Calculations on a neutral Ti vacancy in TiMn4Sn (space group F-43m) (24-atom cell) with r²SCAN (remark: doubtful) yield a density of states within about 0.4 eV of the Fermi energy of 1.108 states/eV per atom, a spin polarisation in the vicinity of the Fermi level of 20.34 %, a M_tot per cell of 22.74 Bohr magnetons and a max. atomic spin moment ms of 1.758 Bohr magnetons. With r²SCAN+D3(BJ), we obtain for Se-site As (As_{Se}) (site 1 of 2) in CuSe₂Br (space group #14) (substitution level 1/16) a M_tot per cell of 1 Bohr magnetons and a max. atomic spin moment ms of 0.185 Bohr magnetons. With HISS+SOC, we obtain for rock-salt scandium(III) nitride (space group #225) a calculated largest energy gap near the Fermi level of 1.450 eV and a calculated HOMO-LUMO gap of 1.450 eV. In experiments on it, the band gap is 0.9 eV. Calculations on Cr₄AgZnSe₈ (space group #119) with HISS yield a max. atomic spin moment ms of 3.188 Bohr magnetons. Calculations on Y₂SiS (space group #141) with r²SCAN yield a length of lattice vector a of 5.705 angstrom, a c-axis lattice parameter of 11.44 angstrom, a ρ of 4.244 g cm⁻³, a mean nearest-neighbour (NN) spacing of 2.853 angstrom and an average bond length from Si to its 6 closest atoms of 2.856 angstrom. Calculations on Ga-site Al (Al_{Ga}) (site 1 of 5) in Ba₂CuGa₇ (space group #21) (substitution level 1/21) with MACE-MPA-0 (machine-learned potential) yield a substitution energy E_sub of 0.13 eV. With MACE-MPA-0 (machine-learned potential), we obtain for a neutral Pd vacancy (V_{Pd}) in Sr₃Pd₆Bi₂Sb (space group #164) (36-atom host supercell, chemical potentials taken from the elemental phases) a defect formation energy of 0.74 eV. With HSE, we obtain for Sr-site Ba (Ba_{Sr}) (12-fold site) in Sr₃Pt₄Ge₂ (space group #12) (substitution level 1/9) a density of states within about 0.4 eV of the Fermi energy of 0.340 states/eV per atom. With GGA-PBEsol, we obtain for the (10-10) facet of AuBi₂Sb (space group #166) (7.4 Å thick layer) a density of states within about 0.2 eV of the Fermi energy of 0.308 states/eV per atom. Calculations on Pb substituting for Al (8-fold site) in RhCo2NiAl4 (space group R-3m) (3.57% Pb) with r²SCAN yield a density of states within about 0.4 eV of the Fermi energy of 0.266 states/eV per atom, a spin polarisation in the vicinity of the Fermi level of 27.03 %, a M_tot per cell of 13.65 Bohr magnetons and a max. atomic spin moment ms of 1.033 Bohr magnetons. With HSE06+D3(BJ), we obtain for Zn-site Cu (Cu_{Zn}) in CdZnI₄ (space group #115) (substitution level 1/4) a calculated largest energy gap near the Fermi level of 2.881 eV and a calculated HOMO-LUMO gap of 0.000 eV. With r²SCAN+SOC, we obtain for BaIrIn4 (space group Pmma) a density of states within about 0.4 eV of the Fermi energy of 0.352 states/eV per atom. With GGA-PBEsol, we obtain for the (001) facet of β-bismuth iron oxide (8.1 Å thick layer) (remark: not the ground state) a density of states within about 0.2 eV of the Fermi energy of 0.394 states/eV per atom, a spin polarisation in the vicinity of the Fermi level of -81.47 % and a max. atomic spin moment ms of 3.452 Bohr magnetons. With r²SCAN, we obtain for the (010) facet of V₉W (space group #11) (8.4 Å thick layer) a surface energy of 2.72 J/m2. Calculations on SrYO₄ (space group #12) with GGA-PBEsol yield a bulk elastic modulus of 71 GPa. Calculations on the (11-20) facet of TlCdSbBr₆ (space group #149) (7.1 Å thick layer) with rev-vdW-DF2 yield a conduction band minimum below the vacuum level of 3.88 eV. Calculations on NbPd4 (space group I4/m) with GGA-PBEsol (remark: without LO-TO splitting) yield a highest optical phonon frequency at Γ of 202 1/cm. Calculations on the (10-10) facet of Ba₂Pd₆SiAs (space group #166) (7.7 Å thick layer) with GGA-PBEsol yield a surface energy of 1.09 J/m2. With HSE, we obtain for the (11-20) facet of TiPdGe (space group #187) (10.6 Å thick layer) a calculated band gap of 0.00 eV. Calculations on Y-site La (La_{Y}) in YCu₃Al₂ (space group #65) (substitution level 1/6) with HSE yield a density of states within about 0.4 eV of the Fermi energy of 0.335 states/eV per atom. With PET-MAD-S 1.6 (machine-learned potential), we obtain for Zr₄PdAu (space group #123) a stiffness matrix element C44 of 61.85 GPa, a polycrystalline Poisson's ratio ν (Hill average) of 0.356, a polycrystalline longitudinal elastic wave velocity vl of 4.046 km/s, a transverse acoustic velocity vT in polycrystalline form of 1.911 km/s and a Debye temperature (elastic) of 233.4 K. Calculations on Ca₄S₃ (space group #166) with PET-OMat-S (machine-learned potential) yield a bulk elastic modulus of 41 GPa. Calculations on Cu₄Ge₂SeS₅ (space group #1) with TM (remark: doubtful: the gap is so narrow that the bands may be inverted) yield a directionally averaged hole effective mass (harmonic mean) of 0.418 mₑ. With WC, we obtain for SrMgIn3 (space group I-4m2) a density of states within about 0.2 eV of the Fermi energy of 0.263 states/eV per atom. Calculations on Nb-site Co (Co_{Nb}) in niobium(II) sulfide (space group #164) (substitution level 1/18) with vdW-DF-C09 yield a density of states within about 0.4 eV of the Fermi energy of 0.600 states/eV per atom. With GGA-PBEsol, we obtain for the (001) facet of Sc₂IrO₆ (space group #136) (14.0 Å thick layer) a WF of 3.84 eV. With GGA-PBEsol, we obtain for a neutral Si-on-Nb antisite in NbNiSi2 (space group P4/nmm) (32-atom cell) an average nearest-neighbor outward relaxation at the defect site of -0.012 angstrom and a maximum host-atom displacement of 0.057 angstrom. With r²SCAN+SOC, we obtain for a neutral Zn-on-La antisite in BaLa2Zn3 (space group P4/mmm) (24-atom cell, from the pure elements) (remark: doubtful: it includes the strain energy of another functional's geometry) a defect formation energy of 0.97 eV. Calculations on the (11-20) facet of Au₂AgCuIn (space group #160) (7.4 Å thick layer) with HSE (remark: doubtful) yield a density of states within about 0.2 eV of the Fermi energy of 0.286 states/eV per atom. With r²SCAN-L, we obtain for WCoPt (space group Imm2) a density of states within about 0.2 eV of the Fermi energy of 0.758 states/eV per atom and an avg. Fermi velocity vF of 4.088 10⁵ m/s. With r²SCAN+SOC, we obtain for Si-site Ru (Ru_{Si}) in tantalum disilicide (space group #151) (substitution level 1/18) a density of states within about 0.4 eV of the Fermi energy of 0.354 states/eV per atom. Calculations on Ga-site Al (Al_{Ga}) (4-fold site) in Sr₂Ni₄Ga₃Sn (space group #21) (substitution level 1/9) with WC yield a density of states within about 0.4 eV of the Fermi energy of 0.597 states/eV per atom.